Simulation summary

Q: What does r2SCAN+rVV10 give for the reaction Si-O + H2O → Si-OH + H-O of one molecule with one Si-O bond in amorphous TiSi2O6 (at one 1.61 Å bond picked for a low transition state, with the attacked Si bonded to 4 O, and the leaving O to 1 Si and 2 Ti at angles of 111° and 138° to the bond, with the molecule beside it, before it reacts) (remark: a learned potential made the glass; other bonds change too)?
A: The leaving-group distance d(Si–O_lg) at the attacked Si is 1.63 Å, the Si···O separation of the attacked centre and the guest molecule's O is 3.47 Å, the distance between the attacking molecule's oxygen and the transferring hydrogen is 0.98 Å and the distance of the transferred hydrogen atom from the leaving oxygen atom is 4.57 Å.

Q: What does r2SCAN+rVV10 give for the reaction Si-O + H2 → Si-H + H-O of one molecule with one Si-O bond in Zn<sub>2</sub>SiO<sub>4</sub> in non-crystalline form (at one 1.62 Å bond picked for a low transition state, with the attacked Si bonded to 4 O, and the leaving O to 1 Si and 2 Zn at angles of 120° and 141° to the bond, with the molecule beside it, before it reacts) (remark: a learned potential made the glass)?
A: The leaving-group distance d(Si–O_lg) at the attacked Si is 1.62 Å, the d(Si–H) between the attacked atom and the attacking atom from the molecule is 2.65 Å, the d(H_attacking–H_transferred) is 0.75 Å and the distance of the transferred hydrogen atom from the leaving oxygen atom is 3.02 Å.

Q: What does r2SCAN+rVV10 give for the reaction Si-O + HBr → Si-Br + H-O of one molecule with one Si-O bond in amorphous La2Si2O7 (at one 1.63 Å bond picked as typical, with the attacked Si bonded to 4 O, and the leaving O to 1 Si and 2 La at angles of 103° and 134° to the bond, in the product) (remark: a learned potential made the glass; other bonds change too; the molecule splits at another bond first)?
A: The leaving-group distance d(Si–O_lg) at the attacked Si is 4.33 Å, the Si···Br separation of the attacked centre and the guest molecule's Br is 2.31 Å, the distance between the attacking molecule's bromine and the transferring hydrogen is 2.23 Å and the distance of the transferred hydrogen atom from the leaving oxygen atom is 0.97 Å.

Task: estimate the r2SCAN+rVV10 result for the reaction Si-O + H2 → Si-H + H-O of one molecule with one Si-O bond in amorphous Hf2Si2O5N2 (at one 1.61 Å bond picked for a low transition state, with the attacked Si bonded to 3 O and 1 N, and the leaving O to 1 Si and 1 Hf at an angle of 97° to the bond, in the product) (remark: a learned potential made the glass; other bonds change too; the attacked bond doesn't fully break).
Answer: leaving-group distance d(Si–O_lg) at the attacked Si 1.64 Å, d(Si–H) between the attacked atom and the attacking atom from the molecule 1.84 Å, d(H_attacking–H_transferred) 2.01 Å and distance of the transferred hydrogen atom from the leaving oxygen atom 0.97 Å

Task: estimate the r2SCAN+rVV10 result for the reaction Si-O + HBr → Si-Br + H-O of one molecule with one Si-O bond in hydrogen-free a-SiOC containing 9 at.% carbon (Si<sub>42</sub>C<sub>10</sub>O<sub>64</sub> cell) (at one 1.63 Å bond picked as typical, with the attacked Si bonded to 4 O, and the leaving O to 2 Si at an angle of 134° to the bond, in the product) (remark: the glass is a bond-switching model; the attacked bond doesn't fully break).
Answer: leaving-group distance d(Si–O_lg) at the attacked Si 2.07 Å, Si···Br separation of the attacked centre and the guest molecule's Br 2.28 Å, distance between the attacking molecule's bromine and the transferring hydrogen 2.93 Å and distance of the transferred hydrogen atom from the leaving oxygen atom 0.98 Å

Q: What does r2SCAN+rVV10 give for the reaction Si-O + HBr → Si-Br + H-O of one molecule with one Si-O bond in HfSiO<sub>4</sub> in non-crystalline form (at one 1.63 Å bond picked as typical, with the attacked Si bonded to 4 O, and the leaving O to 1 Si and 1 Hf at an angle of 137° to the bond, in the product) (remark: a learned potential made the glass; other bonds change too; the molecule splits at another bond first)?
A: The leaving-group distance d(Si–O_lg) at the attacked Si is 4.77 Å, the Si···Br separation of the attacked centre and the guest molecule's Br is 2.24 Å, the distance between the attacking molecule's bromine and the transferring hydrogen is 2.06 Å and the distance of the transferred hydrogen atom from the leaving oxygen atom is 0.97 Å.

Q: What does r2SCAN+rVV10 give for the reaction Si-O + H2S → Si-SH + H-O of one molecule with one Si-O bond in bridged organosilica glass (SiCOH) with 25% CH<sub>2</sub> and 75% O bridges (simulated as Si<sub>32</sub>C<sub>16</sub>O<sub>48</sub>H<sub>32</sub>) (at one 1.62 Å bond picked for a low product, with the attacked Si bonded to 4 O, and the leaving O to 2 Si at an angle of 131° to the bond, in the product) (remark: the glass is a bond-switching model)?
A: The leaving-group distance d(Si–O_lg) at the attacked Si is 3.03 Å, the Si···S separation of the attacked centre and the guest molecule's S is 2.12 Å, the distance between the attacking molecule's sulfur and the transferring hydrogen is 5.32 Å and the distance of the transferred hydrogen atom from the leaving oxygen atom is 0.97 Å.

Task: estimate the r2SCAN+rVV10 result for the reaction Si-O + HCl → Si-Cl + H-O of one molecule with one Si-O bond in bond-switching model of amorphous SiO<sub>2</sub> at normal density (at one 1.64 Å bond picked for a low transition state, with the attacked Si bonded to 4 O, and the leaving O to 2 Si at an angle of 113° to the bond, in the product) (remark: the glass is a bond-switching model).
Answer: leaving-group distance d(Si–O_lg) at the attacked Si 3.51 Å, Si···Cl separation of the attacked centre and the guest molecule's Cl 2.07 Å, distance between the attacking molecule's chlorine and the transferring hydrogen 1.93 Å and distance of the transferred hydrogen atom from the leaving oxygen atom 0.97 Å